{"compound": "beta-niobium subcarbide", "space_group": "No. 162", "system": "point defect Fe_i", "method": "r²SCAN", "interstitial iron binding energy [eV]": -3.36, "relaxation volume Ω_rel of an interstitial iron atom [Å³]": 11.6, "net cell magnetic moment change ΔM for one added Fe atom [μB]": 1.69}
{"compound": "Ba4HfO6", "space_group": "R-3c", "system": "interstitial Fe", "method": "r²SCAN", "interstitial iron binding energy [eV]": -2.95, "relaxation volume Ω_rel of an interstitial iron atom [Å³]": 26.6, "net cell magnetic moment change ΔM for one added Fe atom [μB]": 2}
{"compound": "Fe9Co7", "space_group": "No. 221", "system": "point defect Fe_i", "method": "r²SCAN", "remark": "with the framework broken", "interstitial iron binding energy [eV]": -6.08}
{"compound": "β-digallium triselenide", "space_group": "No. 9", "system": "point defect Fe_i", "method": "r²SCAN", "remark": "may include the filling of a band", "interstitial iron binding energy [eV]": -1.79}
{"compound": "PZO", "space_group": "No. 55", "system": "point defect Fe_i", "method": "r²SCAN", "interstitial iron binding energy [eV]": -2.90, "relaxation volume Ω_rel of an interstitial iron atom [Å³]": 12.9, "net cell magnetic moment change ΔM for one added Fe atom [μB]": 2}
{"compound": "o-hafnia", "space_group": "No. 29", "system": "point defect Fe_i", "method": "r²SCAN", "interstitial iron binding energy [eV]": -4.90, "relaxation volume Ω_rel of an interstitial iron atom [Å³]": 10.3, "net cell magnetic moment change ΔM for one added Fe atom [μB]": 2}
{"compound": "Cd3Se2S", "space_group": "No. 9", "system": "point defect Fe_i", "method": "r2SCAN+rVV10", "remark": "sensitive to the k-mesh, may include the filling of a band", "interstitial iron binding energy [eV]": -2.59}
{"compound": "c-indium(III) oxide", "system": "point defect Fe_i", "method": "r²SCAN", "remark": "with the framework broken", "interstitial iron binding energy [eV]": -3.08}